DFT results

1. antimony telluride (Sb₂Te₃), recoil event initiated on the antimony sublattice, tetradymite structure, 6-fold coordinated by Te, 140-atom supercell at 0 K, r2SCAN+rVV10 lattice constants, recoil ~3° from [11-20] and 43° from a bond direction, impact parameter 0.2 Å with the Sb atom 4.3 Å ahead, single trajectory at 7.57 eV recoil energy: r²SCAN molecular dynamics number of displaced atoms remaining (interstitial, off-site or antisite) 2, number of atoms relocated to another lattice site of their own species 0.00, final PKA distance d_final from its starting site 2.6 Å